{"compound": "TaTi3V4Si4", "space_group": "I4mm", "method": "MS1", "remark": "doubtful: it includes the strain energy of another functional's geometry", "E_mix (ref. TaVSi and TiVSi, both P4/nmm) [meV per atom]": -15.40}